DFT results

* alpha-Ga2O3 in R-3c, interstitial Ti, in the growth that favours it most, with chemical potentials relative to the elements of -3.44 eV for Ti: r2SCAN with HSE06 band edges (remark: a lower state may be missing; the guest may have taken a host atom's site; an unsure finite-size correction; not checked against measurements) formation energy in the +4 charge state with the Fermi level at the valence band maximum -9.35 eV, defect formation energy with E<sub>F</sub> halfway between the VBM and CBM -0.07 eV
* rutile TiO2 in P42/mnm, interstitial K, in the growth that favours it most, with chemical potentials relative to the elements of -1.8 eV for K: r2SCAN with HSE06 band edges + a polaron self-interaction correction (remark: a lower state may be missing; not checked against measurements) formation energy in the 0 charge state with the Fermi level at the valence band maximum 5.31 eV